| compound | method | remark | E_m^[11-3] (Al interstitial/interstitialcy) [eV] |
|---|---|---|---|
| Al diffusion along the Σ11 (332)[1-10] symmetric tilt grain boundary in fcc Cu | PBEsol | the same calculation in r2SCAN missed its lab check; may depend on the cell's width | 1.32 |